{"compound": "gas-phase dissociative ionization e⁻ + CrO2H(NMe2) → Cr(O)H(NMe2)⁺ + O + 2 e⁻", "method": "PBE0-D3(BJ)//ωB97X-D3(BJ)", "remark": "not checked against measurements; the double hybrid and the other functionals disagree", "thermochemical threshold energy at 0 K [eV]": 12.98}